Computed values

At the HSE06 on r²SCAN geometries level, SiGe (space group F-43m) doped with 8.7×10²⁰ cm⁻³ Ga occupying 3.7% of the Si sublattice (non-SOC calculation, ordered alloy host at its undoped r2SCAN lattice constants, periodic neutral impurity array) (remark: not checked against measurements) shows a Fermi level below the valence band edge (undoped host with as many holes in rigid bands) of 0.323 eV and a density of states at the Fermi level (undoped host with as many holes in rigid bands) of 4.3e+21 per eV per cm³.

According to optB88-vdW//r²SCAN+rVV10, the reaction MoO2Cl* + H2 → (MoO2Cl·H2)* (with its H-H bond parted) on amorphous MoO3 with 4.1 OH per nm² (a model of molybdenum's native oxide), carrying the product of O-H* + MoO2Cl2 → O-MoO2Cl* + HCl (lateral cell area: 1.46 nm²) (remark: not checked against measurements; a structure isn't fully relaxed; one patch of a glass that a learned potential made; the path was followed in a higher electronic state; the precursor's own reaction is doubtful) has an activation barrier (from the adsorbed state) of 1.72 eV and a transition-state energy (relative to the separated reactants) of 1.65 eV.

At the LDA on r²SCAN+rVV10 geometries level, a vacancy of N at the 180° domain wall on (21-30) in wurtzite AlN (an IDB* with a kink every 2½ cells, whose step moves those kinks, at -2% biaxial strain across the polar axis, charge +1, one defect per 81 Å² of wall) (remark: not checked against measurements) shows a barrier for the same area of wall without the defect of 1.209 eV.

According to RPBE at r²SCAN's lattice, the complex formed by a silicon antisite on the nitrogen site and aluminum on the silicon site (Si_N–Al_Si) in beta-Si₃N₄ (defect charge +2, C1 point symmetry) has a mean distance from Al to 2 N neighbours (for the defect's Al) of 1.815 Å.

According to PBE0-D3(BJ) on r²SCAN+rVV10 geometries, the reaction B-N + H2 → B-H + H-N of one molecule with one B-N bond in a-SiBCN containing 8 at.% H (Si₂₈B₂₄N₅₄C₈H₁₀ cell) (arithmetic mean across 3 typical bonds) (remark: the same calculation in r2SCAN+rVV10 missed its lab check on reaction energies; the glass is a bond-switching model; this glass's gap and easiest reactions may be those of defects; at some sites the attacked bond doesn't fully break) has a reaction energy (from the free gas and the empty glass, negative if favourable) of 0.07 eV.

According to r²SCAN+rVV10, wurtzite AlN doped with 16.7% Gd on the cation sites ((0001)-oriented film at -2% biaxial strain, single Al₄₀Gd₈N₄₈ special quasirandom structure, lowest unconstrained polarization-switching path found for 48 formula units) (remark: not checked against measurements) has a switching barrier of 73.0 meV per formula unit.

According to r²SCAN, the 10 O atoms (those within 4 Å of the defect) at an O vacancy (charge +2; the missing O was bonded to 3 In; nearest metals In at 2.3 Å, In at 2.5 Å, In at 2.7 Å, Ga at 3.2 Å and Ga at 3.6 Å) in low-density a-InGaZnO₄ model with ρ = 4.75 g·cm⁻³ (remark: not checked against measurements; a learned potential made the glass; without the cell's charged background, about 0.2 eV higher per unit of positive charge) has a mean initial-state O 1s binding-energy shift (relative to the same atoms without the defect) of 0.43 eV.

According to r²SCAN with HSE06 band edges, Ta on Zr's site in HfZrO4 (P21) (an ordered alloy) (remark: spin-orbit coupling matters here, and is left out; less sure for a partly filled d or f shell; the host's gap may be too narrow; this method missed its lab check) has a transition level above valence band (+1/0) of 4.62 eV, a transition level below conduction band (+1/0) of 1.09 eV, a transition level above valence band (0/-1) of 4.93 eV and a transition level below conduction band (0/-1) of 0.77 eV.

At the r²SCAN level, a Zn atom (bonded to 4 O; 2.29 Å from the defect) at an O vacancy holding one H (charge -1; as H on metal; the missing O was bonded to 3 In and 1 Zn; nearest metals In at 1.7 Å, In at 2.1 Å, In at 2.5 Å, In at 2.7 Å and Zn at 3.7 Å) in amorphous oxide with a metal composition of In:Ga:Zn = 3:1:2 (remark: not checked against measurements; a learned potential made the glass; it may ionize in a larger cell; metals trap two of the electrons, and in HSE06 such forms are almost never as stable as charge +1; without the cell's charged background, about 0.2 eV higher per unit of positive charge; with the core hole its sign may differ) shows an initial-state Zn 1s binding-energy shift (relative to its element's mean in the defect-free film) of -0.22 eV and an initial-state Zn 1s binding-energy shift (relative to the same atom without the defect) of -0.25 eV.

At the rev-vdW-DF2 level, a 3-layer stack of WSi2N4 in AbBcBbA BcCaCcB CaAbAaC stacking (atomic planes listed from the bottom, A/B/C for anions and a/b/c for cations) (remark: not checked against measurements) shows a lattice constant (fixed at the lone layer's) of 2.909 Å, an interlayer binding energy (per interface) of 23.54 meV/Å², an electrostatic potential step (vacuum above minus below) of 279.6 mV and an out-of-plane 2D polarization (positive upward) of 2.476 pC/m.

According to transition-state theory on optB88-vdW//r²SCAN+rVV10 (no better than guessing on published processes), the initial uptake of HfCl4 after the inhibitor acetic acid (100 Pa; a layer with a one-molecule gap in each cell wherever it stays) on bare Cu(111) versus β-Si₃N₄(0001) with 6.0 OH and 6.0 NH per nm² (partial pressure of the precursor: 10 Pa) (remark: r2SCAN+rVV10 missed its lab check on sticking probabilities; first steps on ideal surfaces, not a film's selectivity; the limits are for a further step that takes 1 s or no time; the slab has a lower form; this approach missed its lab check on selectivity; uptake on Cu(111) is rough; uptake on hydroxylated Si3N4 may be too low) has a lower limit of log10 of the uptake rate on Cu(111) over that on hydroxylated Si3N4 (150 °C) of 0.0, a lower limit of log10 of the uptake rate on Cu(111) over that on hydroxylated Si3N4 (250 °C) of 0.0, a lower limit of log10 of the uptake rate on Cu(111) over that on hydroxylated Si3N4 (350 °C) of 2.6, a upper limit of log10 of the uptake rate on Cu(111) over that on hydroxylated Si3N4 (150 °C) of 6.5, a upper limit of log10 of the uptake rate on Cu(111) over that on hydroxylated Si3N4 (250 °C) of 6.2 and a upper limit of log10 of the uptake rate on Cu(111) over that on hydroxylated Si3N4 (350 °C) of 6.0.

At the r²SCAN+rVV10 level, H2 adsorbed on a full inhibitor layer of pyridine (bound by pyridine → C5H4N* + ½ H2; 4.5 per nm²) on clean (100) surface of TiN (lateral cell area: 1.78 nm²) shows a change in the cell's dipole moment on adsorption (positive if its positive end points outward) of 0.01 e Å, a change in work function on adsorption of -0.01 eV, a zero-point correction to the adsorption energy of 0.13 eV and a harmonic entropy of adsorption (250 °C, 1 bar) of -110 J/(mol K).

According to r²SCAN+rVV10, HfO₂:Pb (6.25 cat%) in the monoclinic P21/c phase with compensating V_O on 3.12% of sites (zero pressure, one Hf₃₀Pb₂O₆₂ SQS) has an effective coordination number of Pb of 4.2, a mean bond length of Pb of 2.329 Å, an effective coordination number of Hf of 6.6, a mean bond length of Hf of 2.121 Å, an effective coordination number of O of 3.3 and a mean bond length of O of 2.125 Å.

According to RPBE//rev-vdW-DF2, the reaction SiHN(C(CH3)(NCH3))(CH3)* → SiN(C(CH3)(NCH3))(CH3)* + H* on Sc/Si-terminated ScSi(010) (axes c < a < b) (remark: not checked against measurements; the program warned about an electronic state) has a reaction energy (each species adsorbed separately) of -0.23 eV.

At the ωB97X-D3(BJ) level, gas-phase protolytic ligand exchange between IrF₆ and (CH₃)₃CNH₂ forming Ir((CH₃)₃CNH)F₅ and HF shows a Ir-F distance (reacting bond in the first reactant) of 1.83 Å, a Ir-F Mayer bond order (reacting bond in the first reactant) of 0.96, a Hirshfeld charge on the Ir in the first reactant of 0.87 e, a H-N distance (reacting bond in the second reactant) of 1.02 Å and a H-N Mayer bond order (reacting bond in the second reactant) of 0.99.

According to PBE0-D3(BJ)/SMD//B3LYP-D4 with no outer waters, the aqueous half-reaction [MoO2(OH)2(H2O)] + H⁺ + e⁻ ⇌ [MoO(OH)3(H2O)] (remark: the same calculation in ωB97M-V/SMD missed its lab check; the method's mean absolute error on like measurements is 0.38 V) has a standard reduction potential vs SHE of 0.06 V.

At the rev-vdW-DF2 level, O(ads) on the Al-terminated (110) face of Al₃Ta (weakest-bound of 3 O_ads per cell (4.3 nm⁻²), lowest-energy site, the rest coadsorbed) shows a largest displacement of a host atom (in the cell, from all its O atoms together) of 0.25 Å and a strain energy of the host lattice (in the cell, from all its O atoms together) of 0.61 eV.

At the r²SCAN level, Ga₀.₇₅Sc₀.₂₅N in the NaCl (B1) structure containing 4.17% lutetium on the metal sites (zero pressure, one Ga₃₄Sc₁₂Lu₂N₄₈ SQS) (remark: not checked against measurements) shows a lattice constant a of 4.325 Å.

At the PBEsol ΔSCF on r²SCAN geometries level, an O atom (bonded to 1 Ti at 1.78 Å and 1 Zr at 2.04 Å with an angle of 149°; 2.0 Å from the defect's centre; 2.0 Å into the monoclinic ZrO2(010) from the electrode's outer plane) at a Ti vacancy (in the electrode's outer plane) in a stack of monoclinic ZrO₂(010) slab contacted on both sides by TiN(001), with a surplus of 5.5 O atoms nm⁻² (remark: atoms' shifts narrowly missed their lab check; one small model of the interface; includes a wider rearrangement of the stack; atoms move off their sites; the oxide's binding energies are probably too high) shows a core-level O 1s binding energy (from the Fermi level, calibrated to one measured line) of 530.25 eV.

At the HISS level, a V_O–2F complex near the a-SiO₂/a-InGaZnO₄ interface in model 2 (z = 1.2 Å into amorphous InGaZnO₄, with z = 0 at interface 1) (remark: one site in one model; not checked against measurements) shows a binding energy (positive if bound) relative to 2 free F atoms (charge 0 before and after) of 9.79 eV and a binding energy (positive if bound) relative to 2 free F atoms (Fermi level at the CBM of amorphous InGaZnO4) of 9.79 eV.

According to transition-state theory on rev-vdW-DF2//r²SCAN+rVV10, the reaction Hf(NEtMe)4 → Hf(NEtMe)3* + NEtMe* (with further changes of bonds, opening one of the surface's Si-O bonds; Hf(NEtMe)4 = tetrakis(ethylmethylamido)hafnium) on dried amorphous SiO2, with strained, exposed Si and 1.4 free OH per nm² (1.45 nm² cell, gas at 10 Pa) (remark: this method missed its lab check on sticking probabilities; a higher saddle may lie on the way; an upper limit; no saddle was found; one patch of a glass that a learned potential made; other bonds change too; the slab has a lower form) has a log10 of the net rate per site in s⁻¹, ignoring competing reactions (150 °C) of 4.1, a log10 of the net rate per site in s⁻¹, ignoring competing reactions (250 °C) of 4.1, a log10 of the net rate per site in s⁻¹, ignoring competing reactions (350 °C) of 4.0 and a log10 of the net rate per site in s⁻¹, ignoring competing reactions (450 °C) of 4.0.

According to RPBE ΔSCF on r²SCAN+rVV10 geometries, an F atom (bonded to Al of the surface) of adsorbed atomic F on bare NiAl (110) substrate (adsorbed at an areal density of 1.08/nm²) (remark: its lab check passed, but had no case like this) has a core-level F 1s binding energy (from the Fermi level, calibrated to one measured line) of 683.25 eV.

According to r²SCAN+rVV10, a 180° domain wall on the (010) plane of Pca2_1 Zr₀.₉₈₆Si₀.₀₁₄O₂ (tetragonal pattern carried through the wall, polar layers unshifted, one random solid-solution snapshot, N = 216 sites) has a mean bond length of Zr (inside a domain) of 2.161 Å, a mean bond length of Si (inside a domain) of 1.779 Å and a mean bond length of Zr (at the wall) of 2.196 Å.

At the GGA-PBEsol level, monoclinic (P21/c) Hf0.5Zr0.5O2 with Mg on 6.25% of the cation sites and compensating vacancies on 3.12% of the O sites (clamped to the polar phase's (001) plane at -2% biaxial strain, in its own lowest orientation, one quasi-random Hf15Zr15Mg2O62 cell) (remark: not checked against measurements) shows a shortest edge of the pseudocubic cell of 4.939 Å, a middle edge of the pseudocubic cell of 5.110 Å and a longest edge of the pseudocubic cell of 5.363 Å.